[LDA] NbSSe (P3m1) (remark: doubtful: it includes the strain energy of another functional's geometry): ΔH_f = -1.11 eV/atom
[LDA] C10H10AuN2Se8 (P-1) (remark: doubtful: it includes the strain energy of another functional's geometry): ΔH_f = 0.11 eV/atom
[rVV10] SnGeTe3 (P-31m): ΔH_f = -0.13 eV/atom
[RPA@PBEsol] FeRhCo2 (P4/mmm) (remark: doubtful: it includes the strain energy of another functional's geometry): ΔH_f = -0.01 eV/atom